According to r2SCAN, orthorhombic ordered Cs0.8Rb0.2Au [Cmcm, orthorhombic] has a volume of 39.3 Å³/atom. At the r2SCAN+U level, monoclinic CaLa3Mn2TiNbO12 [P2_1, monoclinic] shows a volume of 12.8 Å³/atom. According to r2SCAN, orthorhombic Y2CoNi9 [Cmmm, orthorhombic] has a volume of 13.3 Å³/atom. At the r2SCAN+U+rVV10 level, monoclinic NiFe2Cl6 [C2, monoclinic] shows a volume of 21.1 Å³/atom. At the r2SCAN level, monoclinic Co2Ru5 [C2/m, monoclinic] shows a volume of 12.8 Å³/atom. At the r2SCAN+rVV10 level, monoclinic Re3HSe4 [C2/m, monoclinic] shows a volume of 20.4 Å³/atom. According to r2SCAN, orthorhombic SrCaMoO5 [P2_12_12_1, orthorhombic] has a volume of 14.2 Å³/atom. At the r2SCAN level, Ta2WSi [P42/nbc] shows a volume of 16.1 Å³/atom. At the r2SCAN+U level, monoclinic NiFe3O6 [P2_1, monoclinic] shows a volume of 10.0 Å³/atom. According to r2SCAN+rVV10, tetragonal LaZnSiSb [P4/nmm, tetragonal] has a volume of 23.2 Å³/atom. According to r2SCAN+rVV10, Ag2TiSnO6 [P2] has a volume of 12.4 Å³/atom. According to r2SCAN, tetragonal CaMg3Nb5 [P4/nmm, tetragonal] has a volume of 21.5 Å³/atom. At the r2SCAN+rVV10 level, orthorhombic SrNbVO6 [P2_12_12_1, orthorhombic] shows a volume of 12.4 Å³/atom. According to r2SCAN, Ag2Zn2O5 [P1] has a volume of 13.2 Å³/atom. According to r2SCAN+rVV10, PtHfTeSe6 [P1] has a volume of 26.3 Å³/atom. According to r2SCAN, monoclinic Ba3MnIr3O14 [Cm, monoclinic] has a volume of 13.4 Å³/atom. According to r2SCAN, tetragonal Cu4GeO4 [I4_1/a, tetragonal] has a volume of 13.7 Å³/atom. According to r2SCAN, ScZrTa3C5 [I4mm] has a volume of 11.7 Å³/atom. At the r2SCAN+rVV10 level, monoclinic Cr2ZrSe5 [C2/m, monoclinic] shows a volume of 21.7 Å³/atom. According to r2SCAN, triclinic NbSiO4 [P1, triclinic] has a volume of 13.7 Å³/atom. According to r2SCAN, CrRh2Pt [P4/mmm] has a volume of 14.0 Å³/atom. According to r2SCAN+rVV10, monoclinic YC3N5 [Cm, monoclinic] has a volume of 11.2 Å³/atom. According to r2SCAN+rVV10, triclinic FePb2Sb [P-1, triclinic] has a volume of 27.5 Å³/atom. At the r2SCAN+U+rVV10 level, orthorhombic Cs2MoOCl5 [Cmcm, orthorhombic] shows a volume of 27.9 Å³/atom. At the r2SCAN+rVV10 level, In2WO5(O2) [Pna21] shows a volume of 11.8 Å³/atom. At the r2SCAN+rVV10 level, tetragonal BeGa2SiP4 [I-4, tetragonal] shows a volume of 18.2 Å³/atom. At the r2SCAN level, BaSiBi [P-1] shows a volume of 35.8 Å³/atom. At the r2SCAN level, tetragonal Zr2TaNb2Mn6Fe2Al2 [I-4, tetragonal] shows a volume of 15.2 Å³/atom. According to r2SCAN, tetragonal SrMn3HfN5 [P4/nmm, tetragonal] has a volume of 12.3 Å³/atom. At the r2SCAN level, orthorhombic V3AlN [Cmcm, orthorhombic] shows a volume of 12.0 Å³/atom. At the r2SCAN level, CaNi4Si [Pnma] (no spin) shows a volume of 14.1 Å³/atom. According to r2SCAN+rVV10, orthorhombic BaYCuO3 [Cmce, orthorhombic] has a volume of 16.5 Å³/atom.